Calculated properties

Calculations on TbYAl8 (space group Imm2) with PBEsol yield a net magnetization of 0.58 μB/atom.

Calculations on a sheet of Fe2AsCl (space group P4mm) (2 layers) with PBEsol yield a net magnetization of 1.17 μB/atom.

Calculations on a nanosheet of CrPtSe4 with HSE06 yield a net magnetization of 0.48 μB/atom.

With r2SCAN, we obtain for a (1 1 0)-oriented surface of MnCo3 (space group Pmmm) (6.1 Å film) a net magnetization of 2.27 μB/atom.

Calculations on a (11-20)-oriented surface of FeMnSSe (space group R3m) (7.0 Å film) with PBEsol (remark: doubtful) yield a net magnetization of 0.96 μB/atom.

With PBE, we obtain for RhCo4 (space group Immm) a net magnetization of 1.46 μB/atom.

Calculations on a (1 0 0)-oriented surface of tetragonal rutile vanadium dioxide (9.1 Å film) with PBE yield a net magnetization of 0.33 μB/atom.

With PBE, we obtain for a (11-20)-oriented surface of NiAs-type chromium antimonide (4.0 Å film) a net magnetization of 1.50 μB/atom.

With r2SCAN, we obtain for TiCrSb2 (space group P-3m1) (remark: doubtful) a net magnetization of 0.47 μB/atom.

With PBEsol, we obtain for a (0 0 1)-oriented surface of PtNi2 (space group Immm) (15.5 Å film) a net magnetization of 0.58 μB/atom.

Calculations on a sheet of FeNi3S4 with LDA yield a net magnetization of 0.11 μB/atom.

With r2SCAN, we obtain for a nanosheet of ZnCoBr4 a net magnetization of 0.50 μB/atom.

With r2SCAN, we obtain for a (11-20)-oriented surface of AgCrTe2 (space group R3m) (8.2 Å film) a net magnetization of 0.75 μB/atom.

Calculations on a (1 0 0)-oriented surface of CdMnTe2 (space group Pmn2_1) (4.6 Å film) with PBE (remark: not the ground state) yield a net magnetization of 1.25 μB/atom.

Calculations on a film, in (010) orientation, of CoFe (about 8 Å thick ({110} on the underlying cubic axes), with Al for the outermost Fe) with optB86b-vdW yield a net magnetization of 1.18 μB/atom.

Calculations on the (110) surface of CoCuAl2 (space group P4/mmm) (12.2 Å film) with LDA yield a net magnetization of 0.00 μB/atom.